{"compound": "trigonal CoNi3Ge2", "space_group": "P3m1, no. 156", "method": "r²SCAN", "remark": "doubtful: it includes the strain energy of another functional's geometry", "formation energy [eV per atom]": -0.17}